Simulation summary

[r2SCAN] Au4 Pd3 Ti1 [Immm]: L* (CIELAB colour) = 86, a* value = -1, colour coordinate b* = 4, chroma C* = 5
[r2SCAN+rVV10] La2AuTe4 [P21/m]: E_F-referenced center of mass of the occupied Te 5s partial DOS = -11.69 eV, tellurium 5p occupation number per atom = 4.4, E_F-referenced center of mass of the occupied Te 5p partial DOS = -3.21 eV
[r2SCAN+rVV10] La5P4F [I4]: EFG tensor eigenvalue V_zz for P = -0.72 ×10²¹ V/m², P quadrupolar asymmetry parameter η_Q = 0.84, EFG tensor eigenvalue V_zz for F = 0.20 ×10²¹ V/m², F quadrupolar asymmetry parameter η_Q = 0.00
[r2SCAN] KOH [Cmc21]: formation energy = -1.44 eV/atom [observed: KOH (monoclinic, P21/m): formation enthalpy = -424.7 kJ/mol (298.15 K)]
[r2SCAN+rVV10] Sb3 Sn1 Te6 [Cm] (remark: metallic, and in good metals electrons carry most of the heat): bulk/shear modulus ratio = 2.13, speed of longitudinal sound waves = 2.86 km s⁻¹, transverse sound velocity = 1.54 km s⁻¹, mean sound speed = 1.71 km s⁻¹, characteristic Debye temperature Θ = 160 K, amorphous limit of the lattice thermal conductivity = 0.32 W/m-K
[r2SCAN] Ag3 F8 K3 Zn1 [R-3m]: fluorine 2p occupation number per atom = 5.8, centre of gravity of the occupied F 2p states with respect to the top of the valence band = -3.30 eV
[r2SCAN] SrLaMgTaO6 [Pc]: hole eff. mass (5° from bc-plane normal) = 6.1 m0, m_h* along b = 6.5 m0, m_h at 5° to [001] = 8.2 m0
[r2SCAN] Ba2 Mg1 O6 Rh1 [Fm-3m]: Curie–Weiss θ = -243 K
[r2SCAN] KAgP2O6 [P21/c]: formation energy = -2.08 eV/atom
[r2SCAN] NiRh3B2 [Ibam]: Ni–B nearest-neighbor distance = 2.07 Å, Rh–B nearest-neighbor distance = 2.15 Å
[r2SCAN] Cs1 H8 La1 N4 [Cc]: formation energy = -0.58 eV/atom
[HSE06] NaAuBr4·2H2O [Pnma]: theoretical smallest valence-to-conduction band separation at the same k-point = 1.90 eV, theoretical energy gap including spin-orbit interaction = 1.87 eV, theoretical lowest direct bandgap including spin-orbit interaction = 1.88 eV